Relaxed structures from a DFT study of Mg on Si's site next to P on Si's site in SiC (P63mc)

They can include metastable forms and reference structures, such as a clean host or a free molecule. Learned potentials proposed many of the starting structures, and made any amorphous part.

A periodic cell (C200MgPSi198, net moment 1 μB), relaxed in DD-r2SCAN (15.1% exact exchange):
400
Lattice="15.3472 0 0 -7.6736 13.291 0 0 0 20.0951" pbc="T T T"
Si 3.073 0.001 0.01
Si 9.208 0.001 -0.001
Si 7.672 2.659 -0.001
Si 10.741 2.659 -0.002
Si 3.069 5.315 0.001
Si 9.207 5.316 -0.002
Si 1.535 7.974 -0.001
Si 4.605 7.974 -0.001
Si -0.001 10.632 0
Si 3.07 10.633 0
Si 6.14 10.633 -0.002
C 3.079 0.001 1.913
C 9.209 0 1.882
C 12.276 0.002 1.881
C 15.337 0.008 1.865
C 1.522 2.667 1.864
C 4.612 2.664 1.865
C 7.672 2.657 1.884
C 10.741 2.659 1.883
C 13.808 2.661 1.881
C -0.004 5.32 1.881
C 3.069 5.317 1.884
C 6.141 5.319 1.881
C 9.208 5.317 1.884
C 12.276 5.317 1.882
C -4.603 7.975 1.887
C -1.535 7.974 1.886
C 1.535 7.975 1.884
C 4.606 7.976 1.884
C 7.676 7.974 1.881
C -6.133 10.621 1.871
C -3.067 10.619 1.858
C -0.003 10.631 1.892
C 3.07 10.633 1.885
C 6.143 10.634 1.885
C -1.532 13.289 1.878
Si 0.001 1.779 2.505
Si 3.065 1.812 2.52
Si 6.131 1.77 2.508
Si 9.206 1.773 2.512
Si 12.276 1.775 2.511
Si -1.535 4.432 2.511
Si 1.531 4.433 2.515
Si 4.607 4.431 2.515
Si 7.671 4.43 2.512
Si 10.741 4.43 2.511
Si -3.068 7.084 2.511
Si 0.001 7.088 2.51
Si 3.071 7.087 2.513
Si 6.141 7.088 2.51
Si 9.208 7.088 2.509
Si -1.541 9.744 2.501
Si 1.536 9.745 2.511
Si 4.606 9.747 2.512
Si 7.677 9.744 2.506
Si -4.59 9.751 2.491
Si -6.157 12.402 2.47
Si -3.046 12.374 2.512
Si 0.003 12.408 2.516
Si 3.07 12.407 2.511
Si 6.137 12.409 2.507
C 3.056 1.964 4.327
C -6.358 12.287 4.316
C -0.003 1.785 4.398
C 6.124 1.754 4.399
C 9.206 1.773 4.402
C 12.274 1.777 4.402
C -1.538 4.436 4.402
C 7.674 4.43 4.402
C 10.742 4.431 4.402
C 1.512 4.468 4.404
C 4.622 4.459 4.403
C -3.067 7.081 4.403
C -0.004 7.102 4.401
C 3.072 7.096 4.402
C 6.146 7.097 4.401
C 9.218 7.099 4.402
C -1.568 9.734 4.428
C 1.529 9.745 4.402
C 4.609 9.749 4.402
C 7.684 9.734 4.4
C -4.535 9.774 4.418
C -2.915 12.235 4.355
C 0.031 12.405 4.405
C 3.074 12.405 4.401
C 6.12 12.408 4.4
Mg 3.1 0.027 5.009
Si 9.22 0.004 5.027
Si 12.269 0.008 5.028
Si 15.311 0.03 5.042
Si 7.663 2.65 5.022
Si -1.536 2.665 5.024
Si 1.545 2.687 5.013
Si 4.585 2.673 5.013
Si 10.739 2.659 5.024
Si -0.007 5.33 5.025
Si 3.069 5.32 5.02
Si 6.144 5.325 5.026
Si 9.21 5.314 5.024
Si 12.276 5.309 5.025
Si -4.588 7.962 5.032
Si -1.535 7.951 5.035
Si 1.537 7.974 5.025
Si 4.607 7.976 5.024
Si 7.678 7.966 5.03
P -3.031 10.634 5.008
Si 0.01 10.642 5.03
Si 3.071 10.635 5.024
Si 6.143 10.636 5.025
Si -1.52 13.265 5.023
Si 9.217 10.612 5.051
C -3.063 10.63 6.839
C -0.002 0.006 6.916
C 6.136 -0.001 6.907
C 9.21 0.001 6.91
C 12.277 0.003 6.91
C -1.536 2.661 6.909
C 1.533 2.661 6.908
C 4.601 2.657 6.907
C 7.67 2.657 6.906
C 10.741 2.659 6.908
C -0.003 5.32 6.91
C 3.07 5.318 6.907
C 6.141 5.318 6.91
C 9.208 5.317 6.908
C 12.277 5.316 6.909
C -4.603 7.973 6.908
C -1.533 7.969 6.911
C 1.536 7.975 6.907
C 4.607 7.976 6.908
C 7.677 7.974 6.91
C -6.134 10.63 6.917
C 0.003 10.631 6.908
C 3.071 10.633 6.907
C 6.143 10.634 6.907
C -4.615 13.287 7.075
Si 7.669 0.886 7.536
Si 10.742 0.888 7.54
Si 13.812 0.89 7.543
Si 0.005 3.543 7.536
Si 3.068 3.54 7.535
Si 6.131 3.541 7.534
Si 9.204 3.542 7.535
Si 12.277 3.543 7.538
Si -1.534 6.196 7.543
Si 1.536 6.2 7.536
Si 4.604 6.201 7.536
Si 7.672 6.2 7.54
Si 10.743 6.197 7.539
Si -3.066 8.85 7.528
Si 0.004 8.858 7.538
Si 3.072 8.86 7.536
Si 6.14 8.861 7.537
Si 9.208 8.859 7.544
Si -4.611 11.546 7.549
Si -1.524 11.529 7.528
Si 1.539 11.522 7.537
Si 4.606 11.521 7.536
Si 7.674 11.525 7.54
Si 1.548 0.886 7.558
Si 4.584 0.88 7.551
C 4.618 0.895 9.447
C 7.675 0.885 9.426
C 10.742 0.886 9.429
C 13.809 0.887 9.431
C -0.003 3.547 9.428
C 3.068 3.543 9.43
C 6.139 3.546 9.427
C 9.207 3.544 9.426
C 12.276 3.545 9.428
C -1.536 6.203 9.429
C 1.535 6.203 9.427
C 4.604 6.203 9.427
C 7.674 6.202 9.428
C 10.743 6.203 9.427
C -3.067 8.865 9.415
C 0.001 8.86 9.425
C 3.07 8.861 9.426
C 6.14 8.862 9.427
C 9.207 8.857 9.429
C -4.597 11.493 9.441
C -1.542 11.515 9.417
C 1.534 11.519 9.426
C 4.605 11.519 9.426
C 7.678 11.521 9.43
C 1.517 0.897 9.453
Si 3.07 0.001 10.033
Si 9.207 0.001 10.048
Si 12.277 0.001 10.049
Si -1.535 2.66 10.049
Si 7.671 2.658 10.046
Si 10.742 2.659 10.048
Si -3.07 5.315 10.049
Si 0 5.316 10.049
Si 3.069 5.314 10.047
Si 6.138 5.315 10.047
Si 9.207 5.315 10.048
Si -4.604 7.975 10.045
Si -1.533 7.975 10.045
Si 1.537 7.973 10.047
Si 4.605 7.974 10.047
Si 7.672 7.973 10.049
Si -0.002 10.632 10.044
Si 3.07 10.633 10.047
Si 6.141 10.634 10.048
Si -0.002 0.005 10.057
Si 6.138 0.004 10.05
Si 1.531 2.661 10.056
Si 4.606 2.66 10.053
Si -6.136 10.628 10.054
Si -3.07 10.629 10.056
C 9.208 -0.001 11.932
C 12.277 -0.001 11.933
C -1.535 2.659 11.933
C 1.534 2.663 11.94
C 4.604 2.661 11.937
C 7.673 2.658 11.931
C 10.742 2.658 11.932
C -3.07 5.316 11.932
C 0 5.317 11.933
C 3.069 5.318 11.933
C 6.138 5.317 11.932
C 9.208 5.316 11.931
C -4.602 7.975 11.929
C -1.535 7.976 11.929
C 1.535 7.975 11.931
C 4.604 7.975 11.931
C 7.673 7.975 11.932
C -3.066 10.63 11.936
C 0 10.633 11.929
C 3.07 10.633 11.931
C 6.138 10.633 11.932
C 9.207 10.631 11.936
C -4.604 13.289 11.928
C -1.532 13.287 11.934
C 7.67 13.289 11.94
Si 0 1.773 12.562
Si 3.069 1.771 12.559
Si 6.138 1.771 12.56
Si 9.207 1.772 12.559
Si 12.277 1.772 12.56
Si -1.534 4.431 12.56
Si 1.535 4.432 12.563
Si 4.603 4.431 12.562
Si 7.672 4.43 12.559
Si 10.743 4.43 12.56
Si -3.069 7.089 12.559
Si 0 7.089 12.558
Si 3.07 7.089 12.56
Si 6.138 7.088 12.56
Si 9.208 7.089 12.558
Si -4.604 9.747 12.561
Si -1.533 9.747 12.562
Si 1.535 9.747 12.558
Si 4.604 9.747 12.56
Si 7.673 9.747 12.562
Si -6.138 12.406 12.56
Si -3.071 12.406 12.559
Si 0 12.404 12.561
Si 3.069 12.405 12.56
Si 6.138 12.405 12.564
C 9.208 1.772 14.45
C 12.277 1.772 14.45
C -1.535 4.431 14.45
C 7.673 4.43 14.449
C 10.743 4.43 14.45
C -3.069 7.089 14.448
C 0 7.09 14.448
C 3.069 7.09 14.45
C 6.138 7.089 14.45
C 9.208 7.089 14.448
C 1.535 9.747 14.449
C -3.069 12.405 14.45
C -0.001 1.773 14.452
C 3.069 1.772 14.45
C 6.139 1.772 14.45
C 1.535 4.432 14.453
C 4.604 4.431 14.452
C -4.604 9.746 14.45
C -1.533 9.746 14.451
C 4.604 9.747 14.45
C 7.673 9.747 14.451
C -6.139 12.405 14.451
C 0 12.404 14.451
C 3.069 12.405 14.45
C 6.137 12.404 14.453
Si 0 0 15.071
Si 3.069 0 15.07
Si 6.139 0 15.07
Si 9.208 0 15.071
Si 12.277 0 15.071
Si -1.536 2.659 15.069
Si 1.535 2.658 15.071
Si 4.604 2.658 15.07
Si 7.673 2.658 15.07
Si 10.742 2.658 15.07
Si -3.07 5.317 15.07
Si 0 5.318 15.07
Si 3.069 5.318 15.072
Si 6.138 5.317 15.07
Si 9.208 5.316 15.069
Si -4.604 7.974 15.068
Si -1.534 7.975 15.069
Si 1.535 7.975 15.07
Si 4.604 7.975 15.071
Si 7.673 7.975 15.069
Si -6.139 10.633 15.07
Si -3.069 10.633 15.069
Si 0.001 10.633 15.071
Si 3.069 10.633 15.071
Si 6.138 10.633 15.071
C 0 0.001 16.955
C 3.07 0 16.953
C 6.139 0 16.955
C 9.208 0 16.955
C 12.276 0 16.954
C -1.537 2.659 16.952
C 1.534 2.659 16.955
C 4.604 2.658 16.955
C 7.674 2.658 16.953
C 10.742 2.658 16.954
C -3.07 5.317 16.954
C -0.001 5.318 16.953
C 3.069 5.318 16.955
C 6.139 5.317 16.954
C 9.208 5.316 16.954
C -4.604 7.973 16.952
C -1.534 7.974 16.953
C 1.535 7.975 16.955
C 4.604 7.975 16.955
C 7.673 7.974 16.953
C -6.139 10.633 16.954
C -3.069 10.632 16.954
C 0.001 10.632 16.955
C 3.069 10.633 16.956
C 6.138 10.633 16.955
Si 1.537 0.886 17.583
Si 4.603 0.886 17.584
Si 7.673 0.887 17.582
Si 10.742 0.887 17.583
Si 13.811 0.888 17.579
Si -0.002 3.546 17.58
Si 3.069 3.545 17.582
Si 6.14 3.545 17.581
Si 9.207 3.544 17.582
Si 12.277 3.545 17.582
Si -1.535 6.203 17.582
Si 1.535 6.203 17.583
Si 4.604 6.203 17.583
Si 7.673 6.202 17.582
Si 10.742 6.202 17.582
Si -3.069 8.858 17.577
Si 0 8.861 17.583
Si 3.069 8.861 17.583
Si 6.139 8.861 17.582
Si 9.209 8.859 17.578
Si -4.604 11.521 17.58
Si -1.533 11.519 17.581
Si 1.534 11.519 17.584
Si 4.604 11.519 17.583
Si 7.673 11.519 17.581
C 1.537 0.886 19.474
C 4.604 0.886 19.475
C 7.674 0.887 19.472
C 10.742 0.887 19.472
C 13.809 0.889 19.467
C -0.005 3.547 19.466
C 3.069 3.546 19.47
C 6.141 3.547 19.467
C 9.208 3.545 19.473
C 12.275 3.545 19.472
C -1.536 6.203 19.473
C 1.534 6.203 19.473
C 4.604 6.203 19.473
C 7.674 6.203 19.471
C 10.742 6.202 19.474
C -3.069 8.856 19.466
C 0 8.86 19.475
C 3.07 8.861 19.474
C 6.14 8.861 19.473
C 9.209 8.857 19.468
C -4.603 11.52 19.471
C -1.533 11.518 19.47
C 1.534 11.518 19.476
C 4.604 11.519 19.474
C 7.675 11.519 19.472
Si -0.004 0.005 20.082
Si 6.14 0.001 20.093
Si 12.277 0.002 20.092
Si -1.536 2.661 20.091
Si 1.53 2.663 20.088
Si 4.607 2.662 20.09
Si -3.07 5.316 20.092
Si -0.001 5.317 20.093
Si 6.139 5.316 20.093
Si -4.604 7.974 20.09
Si -1.535 7.974 20.091
Si 7.674 7.973 20.091
Si -6.136 10.628 20.081
Si -3.068 10.628 20.077

A periodic cell (C200MgPSi198, charge -1), relaxed in DD-r2SCAN (15.1% exact exchange):
400
Lattice="15.3472 0 0 -7.6736 13.291 0 0 0 20.0951" pbc="T T T"
Si 0 0.001 -0.001
Si 3.069 0 -0.001
Si 6.138 0.001 0
Si 9.208 0.001 -0.001
Si 12.278 0.001 -0.001
Si -1.535 2.659 0.001
Si 1.535 2.658 0
Si 4.604 2.658 0
Si 7.674 2.659 0.001
Si 10.743 2.659 0
Si -3.07 5.317 0
Si -0.001 5.317 0
Si 3.069 5.317 -0.001
Si 6.139 5.317 -0.001
Si 9.208 5.317 -0.001
Si -4.604 7.974 0
Si -1.536 7.974 0
Si 1.534 7.975 -0.001
Si 4.604 7.975 -0.002
Si 7.674 7.974 -0.002
Si -6.139 10.633 -0.001
Si -3.07 10.633 -0.001
Si -0.001 10.633 -0.001
Si 3.069 10.633 -0.002
C 0 0 1.883
C 3.069 0 1.882
C 6.138 0 1.883
C 9.209 0.001 1.882
C 12.277 0 1.882
C -1.536 2.659 1.884
C 1.534 2.658 1.884
C 4.603 2.659 1.883
C 7.674 2.659 1.884
C 10.743 2.659 1.884
C -3.07 5.317 1.885
C -0.001 5.317 1.883
C 3.069 5.318 1.881
C 6.139 5.318 1.882
C 9.208 5.317 1.884
C -4.605 7.974 1.884
C -1.536 7.975 1.884
C 1.534 7.975 1.883
C 4.604 7.975 1.882
C 7.673 7.974 1.882
C -6.14 10.633 1.883
C -3.07 10.633 1.883
C 0 10.632 1.881
C 3.069 10.633 1.882
C 6.137 10.633 1.88
Si 0 1.772 2.514
Si 3.069 1.77 2.516
Si 6.138 1.773 2.513
Si 9.208 1.772 2.514
Si 12.278 1.772 2.514
Si -1.535 4.43 2.514
Si 1.535 4.432 2.511
Si 4.603 4.432 2.511
Si 7.673 4.43 2.514
Si 10.743 4.43 2.514
Si -3.07 7.089 2.515
Si -0.001 7.089 2.513
Si 3.069 7.089 2.512
Si 6.138 7.089 2.512
Si 9.208 7.089 2.513
Si -4.604 9.747 2.512
Si -1.535 9.748 2.513
Si 1.534 9.747 2.512
Si 4.604 9.747 2.512
Si 7.672 9.746 2.508
Si -6.137 12.407 2.514
Si -3.071 12.406 2.516
Si 0 12.405 2.511
Si 3.069 12.405 2.512
Si 6.138 12.405 2.51
C -0.001 1.771 4.401
C 3.069 1.77 4.403
C 6.139 1.773 4.399
C 9.208 1.772 4.402
C 12.278 1.772 4.403
C -1.535 4.43 4.404
C 1.534 4.434 4.396
C 4.603 4.435 4.396
C 7.673 4.431 4.403
C 10.742 4.43 4.403
C -3.071 7.089 4.405
C -0.001 7.09 4.401
C 3.069 7.091 4.4
C 6.138 7.09 4.402
C 9.207 7.089 4.404
C -4.605 9.746 4.399
C -1.535 9.747 4.4
C 1.534 9.747 4.401
C 4.603 9.747 4.402
C 7.669 9.745 4.395
C -6.138 12.406 4.401
C -3.071 12.406 4.403
C 0.003 12.404 4.395
C 3.069 12.405 4.4
C 6.136 12.403 4.396
Si 3.07 0 5.048
Si 9.207 -0.001 5.024
Si 12.277 -0.001 5.023
Si -1.533 2.656 5.028
Si 1.536 2.662 5.023
Si 4.603 2.662 5.023
Si 7.671 2.657 5.027
Si 10.742 2.657 5.026
Si -3.07 5.316 5.026
Si 0.001 5.317 5.025
Si 3.069 5.317 5.023
Si 6.137 5.317 5.024
Si 9.207 5.316 5.025
Si -4.606 7.977 5.027
Si -1.535 7.977 5.025
Si 1.534 7.976 5.024
Si 4.603 7.975 5.023
Si 7.672 7.976 5.022
Si -3.069 10.635 5.025
Si -0.001 10.635 5.024
Si 3.068 10.634 5.024
Si 6.138 10.634 5.022
Si 9.204 10.633 5.01
Si -1.532 13.289 5.022
Si 7.671 13.287 5.022
C 9.211 -0.001 6.904
C -1.533 2.656 6.911
C 1.535 2.67 6.89
C 4.604 2.67 6.889
C 7.672 2.658 6.909
C 10.743 2.658 6.908
C -3.071 5.317 6.91
C -0.001 5.32 6.905
C 3.069 5.32 6.905
C 6.139 5.321 6.905
C 9.207 5.317 6.908
C -1.535 7.975 6.906
C 1.534 7.976 6.907
C 4.603 7.976 6.907
C 7.673 7.976 6.91
C 10.739 7.978 6.916
C -3.07 10.63 6.903
C -0.001 10.633 6.907
C 3.07 10.633 6.908
C 6.14 10.632 6.911
C 9.198 10.626 6.883
C -4.605 13.288 6.934
C -1.525 13.286 6.889
C 4.602 13.29 6.904
C 7.665 13.281 6.896
Si 7.673 0.882 7.542
Si 10.743 0.884 7.537
Si 13.813 0.88 7.541
Si 0.005 3.546 7.543
Si 3.07 3.541 7.534
Si 6.134 3.546 7.542
Si 9.206 3.542 7.538
Si 12.279 3.542 7.538
Si -1.533 6.204 7.538
Si 1.535 6.203 7.537
Si 4.602 6.202 7.536
Si 7.672 6.202 7.535
Si 10.741 6.203 7.537
Si -3.066 8.863 7.542
Si -0.001 8.863 7.537
Si 3.068 8.861 7.536
Si 6.135 8.86 7.536
Si 9.203 8.87 7.527
Si -4.619 11.495 7.542
Si -1.541 11.526 7.534
Si 1.533 11.521 7.536
Si 4.604 11.521 7.535
Si 7.685 11.517 7.519
Si 1.513 0.903 7.554
Si 4.629 0.901 7.554
C 7.712 0.882 9.43
C 10.746 0.884 9.426
C 13.785 0.867 9.429
C 1.371 0.986 9.356
C 4.775 0.984 9.355
C 3.07 3.546 9.421
C 9.212 3.547 9.427
C 12.276 3.545 9.427
C -0.014 3.578 9.429
C 6.157 3.581 9.429
C -1.536 6.205 9.427
C 1.534 6.207 9.426
C 4.604 6.207 9.426
C 7.681 6.214 9.425
C 10.736 6.209 9.426
C -3.052 8.836 9.431
C 0 8.862 9.427
C 3.068 8.862 9.426
C 6.132 8.858 9.427
C -4.665 11.296 9.381
C -1.554 11.522 9.423
C 1.536 11.518 9.426
C 4.616 11.517 9.426
C 7.732 11.481 9.44
C 9.179 8.887 9.452
Si 0.014 0.033 10.039
Mg 3.073 0.014 10.02
Si 6.141 0.027 10.033
Si 9.218 0.002 10.048
Si 12.271 0 10.049
Si -1.529 2.655 10.042
Si 1.517 2.654 10.031
Si 4.625 2.652 10.03
Si 7.673 2.658 10.042
Si 10.744 2.656 10.046
Si -3.068 5.318 10.046
Si -0.005 5.325 10.048
Si 3.068 5.308 10.044
Si 6.144 5.327 10.048
Si 9.207 5.315 10.047
Si -1.528 7.967 10.049
Si 1.533 7.976 10.047
Si 4.596 7.972 10.048
P -6.117 10.613 10.027
Si -3.087 10.611 10.045
Si -0.013 10.639 10.044
Si 3.071 10.632 10.046
Si -4.592 7.976 10.052
Si 7.653 7.967 10.057
Si 6.144 10.623 10.052
C 0.001 -0.001 11.93
C 6.141 0.001 11.932
C -1.534 2.656 11.93
C 1.536 2.659 11.931
C 4.605 2.66 11.931
C 7.674 2.658 11.931
C 10.744 2.657 11.931
C -3.07 5.316 11.931
C 0 5.32 11.934
C 3.069 5.317 11.931
C 6.139 5.321 11.934
C 9.208 5.316 11.931
C -4.604 7.973 11.931
C -1.532 7.974 11.934
C 1.535 7.976 11.932
C 4.603 7.975 11.932
C 7.669 7.971 11.934
C -6.137 10.628 11.861
C -3.068 10.634 11.932
C -0.001 10.635 11.931
C 3.07 10.633 11.931
C 6.139 10.633 11.93
C 1.539 13.289 11.934
C 4.603 13.288 11.934
C 3.074 0.001 12.107
Si -4.59 9.747 12.548
Si 7.668 9.743 12.547
Si 0.009 1.772 12.555
Si 3.072 1.755 12.571
Si 6.132 1.769 12.555
Si 9.206 1.771 12.557
Si 12.28 1.772 12.557
Si -1.531 4.428 12.556
Si 1.536 4.423 12.556
Si 4.603 4.422 12.555
Si 7.671 4.427 12.558
Si 10.744 4.428 12.558
Si -3.065 7.087 12.559
Si 0.001 7.088 12.562
Si 3.067 7.085 12.558
Si 6.133 7.085 12.564
Si 9.208 7.085 12.559
Si 1.532 9.749 12.557
Si 4.601 9.746 12.559
Si -1.537 9.75 12.558
Si -6.117 12.432 12.56
Si -3.083 12.421 12.574
Si -0.006 12.411 12.557
Si 3.069 12.406 12.562
Si 6.145 12.412 12.556
C 12.278 1.772 14.45
C -1.535 4.43 14.449
C 10.743 4.43 14.449
C -3.07 7.089 14.45
C 9.208 7.088 14.448
C 1.535 9.747 14.449
C 4.605 9.747 14.449
C 7.679 9.748 14.437
C -4.61 9.752 14.441
C 6.135 12.405 14.449
C 0.002 1.77 14.452
C 3.07 1.794 14.475
C 6.138 1.772 14.454
C 9.209 1.772 14.451
C 1.533 4.433 14.451
C 4.606 4.434 14.451
C 7.673 4.43 14.45
C 0 7.089 14.453
C 3.069 7.09 14.45
C 6.138 7.09 14.453
C -1.534 9.744 14.451
C -6.158 12.386 14.461
C -3.049 12.394 14.475
C 0.004 12.405 14.452
C 3.07 12.404 14.453
Si 3.071 0 15.048
Si 9.208 0 15.07
Si 12.277 0 15.069
Si -1.531 2.656 15.069
Si 1.538 2.661 15.076
Si 4.602 2.661 15.076
Si 7.67 2.656 15.069
Si 10.743 2.657 15.069
Si -3.069 5.316 15.069
Si 0.001 5.316 15.069
Si 3.069 5.315 15.069
Si 6.137 5.315 15.07
Si 9.208 5.315 15.069
Si -4.605 7.977 15.066
Si -1.534 7.976 15.07
Si 1.535 7.975 15.07
Si 4.603 7.975 15.07
Si 7.674 7.975 15.066
Si -3.065 10.636 15.073
Si 0 10.635 15.069
Si 3.069 10.633 15.07
Si 6.14 10.635 15.064
Si 9.205 10.634 15.075
Si -1.532 13.289 15.077
Si 7.672 13.287 15.072
C 3.068 -0.001 16.95
C 6.143 0.002 16.963
C 9.209 0.001 16.956
C 12.278 0.001 16.955
C 15.345 0.001 16.958
C -1.535 2.659 16.956
C 1.531 2.661 16.962
C 4.607 2.661 16.962
C 7.675 2.659 16.956
C 10.743 2.659 16.955
C -3.07 5.317 16.954
C -0.001 5.317 16.956
C 3.069 5.317 16.956
C 6.14 5.317 16.956
C 9.209 5.317 16.954
C -4.604 7.975 16.952
C -1.535 7.974 16.956
C 1.535 7.975 16.955
C 4.604 7.975 16.955
C 7.674 7.976 16.952
C -3.071 10.628 16.959
C 0 10.633 16.955
C 3.07 10.633 16.955
C 6.141 10.632 16.951
C 9.208 10.628 16.959
Si 1.536 0.886 17.581
Si 4.602 0.886 17.581
Si 7.674 0.887 17.586
Si 10.743 0.886 17.582
Si 13.813 0.887 17.584
Si -0.001 3.544 17.586
Si 3.069 3.544 17.584
Si 6.14 3.544 17.586
Si 9.208 3.544 17.583
Si 12.278 3.544 17.583
Si -1.535 6.203 17.583
Si 1.534 6.202 17.582
Si 4.604 6.202 17.582
Si 7.673 6.203 17.581
Si 10.743 6.203 17.581
Si -3.07 8.86 17.585
Si -0.001 8.861 17.583
Si 3.069 8.861 17.583
Si 6.139 8.861 17.581
Si 9.209 8.86 17.584
Si -4.604 11.521 17.581
Si -1.536 11.52 17.583
Si 1.534 11.52 17.582
Si 4.605 11.519 17.58
Si 7.675 11.52 17.583
C 1.535 0.886 19.474
C 4.603 0.886 19.474
C 7.674 0.887 19.476
C 10.743 0.887 19.473
C 13.812 0.887 19.475
C -0.001 3.545 19.476
C 3.069 3.545 19.475
C 6.14 3.545 19.476
C 9.209 3.545 19.474
C 12.277 3.545 19.474
C -1.536 6.203 19.474
C 1.534 6.203 19.473
C 4.604 6.203 19.473
C 7.674 6.203 19.472
C 10.743 6.203 19.473
C -3.07 8.859 19.475
C -0.001 8.86 19.473
C 3.069 8.861 19.473
C 6.139 8.861 19.471
C 9.208 8.86 19.474
C -4.605 11.519 19.473
C -1.535 11.518 19.474
C 1.535 11.519 19.473
C 4.604 11.519 19.471
C 7.673 11.519 19.473
Si 6.139 10.633 20.092
